Computed values

* Sc2IrNi3 intermetallic (R-3m), neutral scandium monovacancy, supercell size: 24 atoms, reference: pure elements: hybrid DFT (HSE06) (remark: doubtful: it includes the strain energy of another functional's geometry) E_form 2.53 eV
* La4Sn2O (P21/m), neutral La vacancy (14-fold site), 28-atom cell, from the pure elements: DFT (r2SCAN) E_form 2.33 eV
* Mg3Sc3Rh2 (P-62m), neutral Sc vacancy, 24-atom cell, from the pure elements: rev-vdW-DF2 (remark: doubtful: it includes the strain energy of another functional's geometry) E_form 2.78 eV
* Pd6CuGa intermetallic (P4/mmm), neutral palladium monovacancy (site 1 of 2), supercell size: 32 atoms, reference: pure elements: rev-vdW-DF2 (remark: doubtful: it includes the strain energy of another functional's geometry) E_form 1.14 eV
* Ti3Ta2NbRu6 intermetallic (I4mm), neutral titanium monovacancy (site 3 of 3), supercell size: 24 atoms, reference: pure elements: DFT-PBEsol E_form 2.06 eV
* Sr2Rh4PdSb3 (P-4m2), neutral Sr vacancy, 30-atom cell, from the pure elements: hybrid DFT (HSE06) (remark: doubtful: it includes the strain energy of another functional's geometry) E_form 3.63 eV
* hafnium vanadium carbide Hf4VC5 (R-3m), neutral carbon monovacancy (site 2 of 3), supercell size: 30 atoms, reference: pure elements: r2SCAN+SOC (remark: doubtful: it includes the strain energy of another functional's geometry) E_form -0.13 eV
* Ag14GaSn intermetallic (Amm2), neutral silver monovacancy (site 4 of 7), supercell size: 32 atoms, reference: pure elements: r2SCAN+D3(BJ)-ATM E_form 0.88 eV